DFT results

When hexagonal ordered Zr$_{0.5}$Ti$_{0.5}$N in P$\bar{6}$m2 is calculated with PBE, the density of electronic states g(E) within roughly 0.2 eV on either side of the Fermi level is 0.288 states/eV per atom.